First-principles data

compound	space group	system	functional	result
WPdNi6	P4/mmm, No. 123	neutral Pd vacancy, supercell size: 32 atoms	PBEsol	DOS near E_F (about ±0.4 eV) 1.157 states/eV per atom; spin polarization around the Fermi energy -7.54 %; net spin magnetization integrated over the cell 1.546 μB; maximum local spin moment 0.236 μB
Nb2MoS6	-	2D sheet	WC	DOS near E_F (about ±0.4 eV) 0.612 states/eV per atom